We ran DFT-r2SCAN on the (001) surface of TiCuSb [I4/mmm] (13.4 Å film) and found that its density of states within about 0.2 eV of the Fermi level is 0.661 states/eV per atom. When the (100) CsCo2P2 surface [I4/mmm] (12.7 Å thick layer) is calculated with DFT-r2SCAN, the density of states within about 0.2 eV of the Fermi level is 0.287 states/eV per atom, the spin polarisation near the Fermi level is -13.84 % and the largest spin moment on one atom is 1.002 μB. We ran r2SCAN+rVV10 on the (010) surface of Zr2IrP [P21/m] (3.8 Å film) and found that its density of states within about 0.2 eV of the Fermi level is 0.754 states/eV per atom. When the (11-20) HgBiAs surface [P3m1] (10.2 Å thick layer) is calculated with DFT-PBEsol, the density of states within about 0.2 eV of the Fermi level is 0.116 states/eV per atom. We ran BEEF-vdW on a slab model of the (010) surface of Mg2Zn3Al2 (≈10-Å-thick layer with the outermost Mg substituted by Hg, indices in the ordered crystal's lattice basis) and found that its density of states within about 0.2 eV of the Fermi level is 0.385 states/eV per atom. When the (101) Sc2NbSi2 surface [P4/mbm] (13.0 Å thick layer) is calculated with DFT-HSE06, the density of states within about 0.2 eV of the Fermi level is 0.521 states/eV per atom. When the (100) In3NSb2 surface [I-4m2] (8.4 Å thick layer) is calculated with DFT-PBEsol, the density of states within about 0.2 eV of the Fermi level is 0.180 states/eV per atom. When the (010) La3Co2Ge4 surface [C2/m] (4.2 Å thick layer) is calculated with DFT-r2SCAN, the density of states within about 0.2 eV of the Fermi level is 0.671 states/eV per atom. When the (100) WFe2Ni surface [I-4m2] (3.6 Å thick layer) is calculated with optB86b-vdW, the density of states within about 0.2 eV of the Fermi level is 1.460 states/eV per atom, the spin polarisation near the Fermi level is -41.31 % and the largest spin moment on one atom is 2.666 μB. When the (001) RuPt2 surface [I4/mmm] (17.5 Å thick layer) is calculated with rev-vdW-DF2, the density of states within about 0.2 eV of the Fermi level is 1.360 states/eV per atom. We ran DFT-PBEsol on the (110) Hf4FeSi surface [P4/mcc] (9.0 Å thick layer) and found that its density of states within about 0.2 eV of the Fermi level is 1.013 states/eV per atom. We ran DFT (LDA) on the (001) Au2Ag3 surface [Immm] (21.5 Å thick layer) and found that its density of states within about 0.2 eV of the Fermi level is 0.266 states/eV per atom. When MnCu3Al4 [P4/mmm] is calculated with HISS, the density of states within about 0.2 eV of the Fermi level is 0.191 states/eV per atom, the spin polarisation near the Fermi level is -9.97 % and the largest spin moment on one atom is 3.604 μB. We ran DFT-HSE06 on the (100) Co3Si surface [I4/mmm] (5.3 Å thick layer) and found that its density of states within about 0.2 eV of the Fermi level is 0.230 states/eV per atom, its spin polarisation near the Fermi level is 66.49 % and its largest spin moment on one atom is 1.804 μB. We ran r2SCAN+SOC on the (110) Ta4Ru5Zn surface [P4/mmm] (8.9 Å thick layer) (remark: doubtful) and found that its density of states within about 0.2 eV of the Fermi level is 0.520 states/eV per atom. We ran DFT-r2SCAN on the (100) BaCaCuO3 surface [C2/m] (18.6 Å thick layer) and found that its density of states within about 0.2 eV of the Fermi level is 0.113 states/eV per atom. We ran HISS on Mn2Fe [C2/m] and found that its density of states within about 0.2 eV of the Fermi level is 0.696 states/eV per atom. We ran r2SCAN+rVV10 on the (110) ordered NiGa0.8Al0.2 surface [P4/mmm] (8.2 Å thick layer) (remark: doubtful) and found that its density of states within about 0.2 eV of the Fermi level is 0.562 states/eV per atom. We ran DFT-HSE06 on Y3Se2 [R-3c] and found that its density of states within about 0.2 eV of the Fermi level is 0.613 states/eV per atom. We ran DFT-r2SCAN on the (10-10) surface of Ti6GeSi2 [P-62m] (11.9 Å film) and found that its density of states within about 0.2 eV of the Fermi level is 0.855 states/eV per atom. We ran r2SCAN+SOC on the (010) Ga3NAsSb surface [Imm2] (9.8 Å thick layer) and found that its density of states within about 0.2 eV of the Fermi level is 0.164 states/eV per atom. When the (11-20) surface of ZrNiCuAl [P-6m2] (10.3 Å film) is calculated with DFT (LDA), the density of states within about 0.2 eV of the Fermi level is 0.755 states/eV per atom. When a nanosheet of NiSeS [R-3m] (2-layer slab) is calculated with r2SCAN+D3(BJ), the density of states within about 0.2 eV of the Fermi level is 0.461 states/eV per atom. When U2N2Te [I4/mmm] is calculated with DFT-PBEsol, the density of states within about 0.2 eV of the Fermi level is 1.451 states/eV per atom, the spin polarisation near the Fermi level is 97.97 % and the largest spin moment on one atom is 1.462 μB. When the (110) Cs2NaTiCl6 surface [Fm-3m] (10.9 Å thick layer) is calculated with DFT-PBEsol, the density of states within about 0.2 eV of the Fermi level is 0.621 states/eV per atom, the spin polarisation near the Fermi level is 100 % and the largest spin moment on one atom is 1.008 μB. When LaCu2P2 [I4/mmm] is calculated with HISS, the density of states within about 0.2 eV of the Fermi level is 0.251 states/eV per atom. When Zr6VGa2 [P-62m] is calculated with DFT-HSE06, the density of states within about 0.2 eV of the Fermi level is 0.657 states/eV per atom. We ran DFT-r2SCAN on the (101) Sc2RuZn2 surface [I4/mmm] (9.4 Å thick layer) (remark: doubtful) and found that its density of states within about 0.2 eV of the Fermi level is 0.364 states/eV per atom. We ran rev-vdW-DF2 on the (100) YCoRuGe2 surface [I-4m2] (10.1 Å thick layer) and found that its density of states within about 0.2 eV of the Fermi level is 0.750 states/eV per atom. We ran DFT (LDA) on MgRuIn2 [Cmcm] and found that its density of states within about 0.2 eV of the Fermi level is 0.312 states/eV per atom. We ran r2SCAN+rVV10 on the (100) surface of MnPdNiGa [I-4m2] (7.6 Å film) and found that its density of states within about 0.2 eV of the Fermi level is 0.508 states/eV per atom, its spin polarisation near the Fermi level is -11.54 % and its largest spin moment on one atom is 4.369 μB. We ran DFT-HSE06 on Pd3ZnIn2 [P4/mmm] and found that its density of states within about 0.2 eV of the Fermi level is 0.285 states/eV per atom.